DFT results

reaction RhCp(CO)2(g) + 1/2 H2(g) → Rh(s) + CpH(g) + 2 CO(g)
functional: CCSD(T) with measured sublimation enthalpies
Δ<sub>r</sub>H(298 K): 0.73 eV

reaction Ru(Me-amd)2(CO)2(g) → Ru(s) + 2 C2H4(g) + 4 HCN(g) + 2 CO(g) + 3 H2(g), Me-amd: N,N'-dimethylacetamidinate
functional: ωB97M-V with measured sublimation enthalpies
remark: this method missed its lab check
Δ<sub>r</sub>H(298 K): 7.05 eV

reaction Mo(N(CH3)2)4(g) + 4 H2O2(g) → Mo(s) + 8 CO(g) + 16 H2(g) + 2 N2(g)
functional: ωB97M(2) with measured sublimation enthalpies
remark: the same calculation in ωB97M-V missed its lab check
Δ<sub>r</sub>H(298 K): -4.42 eV

reaction Ir(MeCp)(cod)(g) + 9/2 CH3CH2OH(g) → Ir(s) + 9/2 CH3CHO(g) + 7 C2H4(g), cod: 1,5-cyclooctadiene
functional: ωB97M(2) with measured sublimation enthalpies
remark: the same calculation in ωB97M-V missed its lab check
Δ<sub>r</sub>H(298 K): 6.22 eV